defect chalcopyrite HgIn2Te4 in I-4 by r2SCAN -> cohesive energy 2.45 eV atom⁻¹
empressite (AgTe) by r2SCAN -> cohesive energy 2.64 eV atom⁻¹
Ba2NiWO6 in Fm-3m by r²SCAN+rVV10 -> cohesive energy 6.18 eV atom⁻¹
rocksalt SrS in Fm-3m, #225 by r²SCAN+rVV10 -> cohesive energy 5.00 eV atom⁻¹ [measured: cohesive energy 910 kJ/mol, or 4.72 eV per atom (heats of formation)]